Computed values

- OH-terminated β-Ga2O3(010) with 5.8 terminal and 5.8 bridging hydroxyls per nm², Cl atom (bonded to Ga of the surface; accepting 3 H bonds from O) of reacted HCl (split into Cl (on Ga) and H (on O)), adsorbed at a surface density of 0.73 × 10¹⁴ per cm²: r2SCAN ΔSCF on r2SCAN+rVV10 geometries (remark: not checked against measurements; other products may be lower) ΔBE(Cl 2p3/2) vs. Cl bonded to H in HCl(g) -4.03 eV, Cl 2p3/2 CLS in the initial-state approximation, relative to Cl bonded to H in isolated HCl molecules -1.47 eV, final-state term of ΔBE(Cl 2p3/2) vs. gas-phase HCl (reference Cl bonded to H) -2.56 eV
- bare Rh(111) surface, Cl atom (bonded to 3 Rh of the surface) of the adsorbed product of the step MoOCl4 → MoOCl3* + Cl*, adsorbed at a surface density of 1.01 × 10¹⁴ per cm²: r2SCAN ΔSCF on r2SCAN+rVV10 geometries (remark: not checked against measurements; the product may have lower forms) Cl 2p3/2 binding energy shift relative to Cl bonded to Mo in gas-phase MoOCl4 (work function of the adsorbate-free surface added) -2.16 eV, Cl 2p3/2 BE shift, initial-state part (adsorbate-free surface WF added, reference: Cl bonded to Mo in gas-phase MoOCl4) 0.53 eV, electronic relaxation part of the work-function-corrected chlorine 2p3/2 XPS shift vs. Cl attached to Mo in MoOCl4 vapour (Φ of the adsorbate-free surface added) -2.69 eV
- Si(111) surface with each topmost Si atom capped by one CH3, Cl atom (in ClF, which has no bond to the surface; bonded to F) of reacted ClF3 (split into ClF (with no bond to the surface), CH3F (with CH3 from the slab, with no bond to the surface) and F (on Si)), adsorbed at a surface density of 0.87 × 10¹⁴ per cm²: HSE06 ΔSCF on r2SCAN+rVV10 geometries (remark: not checked against measurements; other products may be lower; less sure, as electrons probably drifted into a level that the hole pulls down; a charge-transfer final state, so the main line may lie higher) Cl 2p3/2 XPS peak shift in binding energy, referenced to Cl with 3 bonded F neighbours in ClF3 vapour -8.97 eV
- ZrO2(-111) (monoclinic, hydroxylated, bridging OH at 4.5 nm⁻²), Cl atom (bonded to Al, and to Zr of the surface; accepting an H bond from O) of intact adsorbed AlMe2Cl, adsorbed at a surface density of 0.75 × 10¹⁴ per cm²: HSE06 ΔSCF on r2SCAN+rVV10 geometries (remark: not checked against measurements; partly dissociated, with a bond stretched by over 18%; a bond of the surface opens) Cl 2p3/2 core-level shift vs. gas-phase dimethylaluminum chloride (Cl bonded to Al) -2.64 eV